Simulation summary

Formula  System  Method  Remark  Shortest bond length N-Si [Å]  Longest bond length N-Si [Å]  Bond length N-In (to the adsorbate) [Å]
pristine β-Si3N4(0001)  surface N atom (bonded to 2 Si, and to In of the adsorbate; 0.3 Å below the adsorbate-free surface's top heavy atom; one of 3 alike) beside reacted InMe3 (split into In (on N) and 3 × CH3 (on Si)), θ = 0.67 nm⁻²  r2SCAN+rVV10  the surface is metastable, as it has a lower form; other products may be lower  1.71  1.72  2.15